compound	space group	theory	remark	result	observed
Rb4ScCr2F12	I41md	r2SCAN+U	-	site magnetic moment (max.) 3.12 μ_B; μ0M 0.00 T; FM stabilisation energy against the most favourable competing order -6 meV per magnetic atom	-
iron(II,III) oxide	Cmmm	r2SCAN	-	site magnetic moment (max.) 3.68 μ_B; μ0M 0.00 T; FM stabilisation energy against the most favourable competing order -221 meV per magnetic atom	Fe3O4 (Fd-3m): ordered moment 3.6 μB (single crystal, for Fe, 298 K, B (octahedral) site, possibly 1.2% Ti, room temperature uncertain); Fe3O4 (magnetite, Fd-3m): saturation magnetisation 0.603 T (298 K)
TiFe3N	P4/mmm	r2SCAN	-	site magnetic moment (max.) 2.80 μ_B; μ0M 1.59 T; absolute DOS spin polarization at EF 34 %; FM stabilisation energy against the most favourable competing order 78 meV per magnetic atom	-
NiFeF6	P4/mmm	r2SCAN+U	-	site magnetic moment (max.) 3.93 μ_B; FM stabilisation energy against the most favourable competing order 33 meV per magnetic atom	-
ThCmO2(BO3)	Cm	r2SCAN	-	site magnetic moment (max.) 6.45 μ_B; μ0M 0.00 T; FM stabilisation energy against the most favourable competing order -6 meV per magnetic atom	-
EuB2O3F2	Pmn21	r2SCAN	the magnetic order is undecided	site magnetic moment (max.) 6.82 μ_B; μ0M 1.05 T; FM stabilisation energy against the most favourable competing order 0.0 meV per magnetic atom	-
RbAgCuF6	C2/c	r2SCAN	-	site magnetic moment (max.) 1.13 μ_B; μ0M 0.00 T; FM stabilisation energy against the most favourable competing order -86 meV per magnetic atom	-
Cr2VO6	P42/mnm	r2SCAN	-	site magnetic moment (max.) 2.01 μ_B; μ0M 0.68 T; absolute DOS spin polarization at EF 100 %; FM stabilisation energy against the most favourable competing order 76.2 meV per magnetic atom	-